We ran r²SCAN on RhPdCu6 [P4/mmm] and found that its density of states within about 0.4 eV of the Fermi energy is 0.641 states/eV per atom.